Simulation summary

According to LAK on r2SCAN geometries, a Ga atom (neighbours O at 1.83, 1.86 and 1.93 Å; H at 1.59 Å; nearest metal Ga at 3.12 Å; 1.59 Å from the defect) at an O vacancy holding one H (charge +1; as H on metal; the missing O was bonded to 2 In, 1 Ga and 1 Zn; nearest metals Ga at 1.8 Å, Zn at 2.2 Å, In at 2.6 Å, In at 2.8 Å and Ga at 3.3 Å) in amorphous InGaZnO4 (cooled at 270 K/ps) (remark: such values missed their lab check; a learned potential made the glass) has a quadrupole coupling C_Q of ⁷¹Ga of 19.1 MHz and a field-gradient asymmetry η of 0.32.